DFT results

* a-InGaZnO4 (cooling rate 3 K/ps), O atom (bonded to 3 In; 1.70 Å from the defect) at interstitial H (charge +1; as a hydroxyl; nearest metals Ga at 2.3 Å, In at 2.5 Å, In at 2.8 Å, In at 3.1 Å and Zn at 3.2 Å): HSE06 on r2SCAN geometries (remark: such values missed their lab check; a learned potential made the glass) ¹⁷O C_Q -4.40 MHz